With detailed balance with unit sticking on optB88-vdW//rev-vdW-DF2, we obtain for cyclo[C(C(CH2)(CH3))CHCHC(CH3)CHCH] adsorbate on the (10-11) surface of ruthenium (remark: the same calculation in rev-vdW-DF2 missed its lab check on binding energies) a log10 of the desorption rate constant in s⁻¹ (200 °C) of -21.7, a log10 of the desorption rate constant in s⁻¹ (300 °C) of -14.4 and a log10 of the desorption rate constant in s⁻¹ (400 °C) of -9.3.
Calculations on SiCl3CH3 adsorbed on CoSi(100) exposing both Co and Si atoms with detailed balance with unit sticking on r²SCAN+rVV10//rev-vdW-DF2 (remark: the same calculation in rev-vdW-DF2 missed its lab check on binding energies; an adsorbed state has a lower form, perhaps behind a barrier; the slab's lower magnetic state isn't used) yield a log10 of the desorption rate constant in s⁻¹ (200 °C) of 8.6, a log10 of the desorption rate constant in s⁻¹ (300 °C) of 9.9 and a log10 of the desorption rate constant in s⁻¹ (400 °C) of 10.8.
With detailed balance with unit sticking on optB88-vdW//rev-vdW-DF2, we obtain for SiClI3* on Si-terminated t-MoSi2(112) (remark: the same calculation in rev-vdW-DF2 missed its lab check on binding energies; an adsorbate has partly split) a log10 of the desorption rate constant in s⁻¹ (200 °C) of -5.1, a log10 of the desorption rate constant in s⁻¹ (300 °C) of -1.4 and a log10 of the desorption rate constant in s⁻¹ (400 °C) of 1.1.
With detailed balance with unit sticking on rev-vdW-DF2, we obtain for chlorine adatom at the silicon-terminated (112) face of tetragonal WSi2 (remark: this method missed its lab check on binding energies) a log10 of the desorption rate constant in s⁻¹ (200 °C) of -26.1, a log10 of the desorption rate constant in s⁻¹ (300 °C) of -19.1 and a log10 of the desorption rate constant in s⁻¹ (400 °C) of -14.2.